GGA-PBEsol run on Co (P63/mmc), cleavage through a sheet of Ir on Co sites in the (0001) plane, 4.78 Ir per nm² or 1 per 4 primitive cells of the plane, neutral cell, cut between atomic planes 1.98 Å apart (remark: not checked against measurements) finished: change in the rigid work of separation per Ir atom (from the pure crystal's) = -0.23 eV, peak traction (in rigid separation) = 36.0 GPa, relative change in the peak traction (from the pure crystal's) = -0.9 %